Crystal, System, Functional, Remark, ¹⁷O quadrupole coupling constant (C_Q) [MHz]
"InGaZnO4 (amorphous, low density, 5.24 g/cm³)", "O atom (bonded to 3 In at 2.05 to 2.12 Å), defect-free, quenched sample 5", LAK on r2SCAN geometries, such values missed their lab check; a learned potential made the glass, 2.47